First-principles data

When Cr3FeO6 (R3) (-1% biaxial strain in the (0001) plane) is calculated with rigid-ion Morse (force field), the total energy per atom referenced to zero strain is 2.417 meV atom⁻¹ and the mean in-plane stress σ$_∥$ (positive = tensile) is -4.063 GPa.